Computed values

## a-InGaZnO4 at a low density of 4.75 g/cm³, O atom (bonded to 1 In and 2 Ga; 3.77 Å from the defect) at interstitial H (charge +1; as a hydroxyl; nearest metals Zn at 2.4 Å, In at 2.5 Å, Zn at 2.6 Å, Ga at 3.3 Å and Ga at 3.7 Å)
r²SCAN results
remark: not checked against measurements; a learned potential made the glass; without the cell's charged background, about 0.2 eV higher per unit of positive charge; with the core hole its sign may differ
initial-state O 1s binding-energy shift (relative to its element's mean in the defect-free film): 0.19 eV
initial-state O 1s binding-energy shift (relative to the same atom without the defect): 0.30 eV